{"compound": "Al11Cu5Li16", "space_group": "F-43m", "method": "r2SCAN, for the best-conducting or the mean polarisation", "energy of the lowest plasmon for the best-conducting or the mean polarisation [eV]": 2.17}
{"compound": "B16Cs2F24N16Si3Sn5", "space_group": "P1", "system": "gap: HSE06, wavelength: 589, thickness: 500", "method": "r²SCAN", "theoretical Kane energy of the transition across the least direct gap [eV]": 0.00}
{"compound": "Ge3Se4", "space_group": "R-3m", "system": "(0001) surface", "method": "r2SCAN+D3", "surface energy [J/m2]": 0.18}
{"compound": "ThOs2", "space_group": "P63/mmc", "method": "r²SCAN", "bulk modulus [GPa]": 220}
{"compound": "silver titanate", "space_group": "Cmcm", "method": "r2SCAN+U", "energy of formation [eV/atom]": -1.66}
{"compound": "AsCuPt", "space_group": "C2/m", "method": "r²SCAN", "shear modulus [GPa]": 27, "Young's modulus [GPa]": 75}
{"compound": "Cu3O8Rh4", "space_group": "R-3m", "system": "u: 1.0, j: 0.1, double counting: following, bands: r2scan, kelvin: 600", "method": "r2SCAN+DMFT at 600 K with U = 1 eV and J = 0.1 eV", "remark": "with mostly assumed scattering", "paramagnet's electronic thermal conductivity at 600 K by DMFT [W/(m K)]": 1.4}
{"compound": "CuLi3S8", "space_group": "P21/c", "system": "wavelength: 633, thickness: 10", "method": "r²SCAN", "redness a*": 30, "yellowness b*": -6, "chroma C*": 30, "share of sunlight that a flat surface absorbs [%]": 59, "transmittance of daylight through a film 10 nm thick [%]": 88, "width of the hyperbolic range of photon energy [eV]": 0.00}
{"compound": "H3NiSr", "space_group": "Cmcm", "method": "r²SCAN", "volume [Å³/atom]": 11.6}
{"compound": "Al3La3LiSe14Y3", "space_group": "P1", "method": "r2SCAN+rVV10", "volume [Å³/atom]": 24.9}
{"compound": "cadmium tetraiodomercurate", "space_group": "P2/m", "method": "r²SCAN", "volume [Å³/atom]": 38.5}
{"compound": "Al3AsP2", "space_group": "I-4m2", "system": "carriers: electrons", "method": "a thermal average over PBEsol's bands (fitted to HSE06's)", "electrons' conductivity mass on HSE06's bands [mₑ]": 0.339}